When a neutral Si atom on Al's site in clean AlN(11-20) slab (1.07 nm² cell) is calculated with r²SCAN+rVV10 (remark: this method missed its lab check; includes a rearrangement of the surface; the reference has a trapped carrier, so it depends on that one's depth), the segregation energy from the fifth atomic layer to the fourth atomic layer (negative if favourable) is -0.23 eV.